At the HSE06 on r²SCAN geometries level, an O atom (neighbours Ga at 1.82 Å (which has 4 O), Ga at 1.91 Å (4 O), Ga at 1.92 Å (4 O); 1.84 Å from the defect) at an O vacancy (charge +2; the missing O was bonded to 1 In and 2 Ga; nearest metals Ga at 1.9 Å, Ga at 2.2 Å, In at 2.7 Å, Ga at 3.2 Å and Zn at 3.5 Å) in low-density non-crystalline InGaZnO4 (mass density 5.24 g/cm³) (remark: such values missed their lab check; a learned potential made the glass) shows a quadrupole coupling C_Q of ¹⁷O of 6.49 MHz and a field-gradient asymmetry η of 0.15.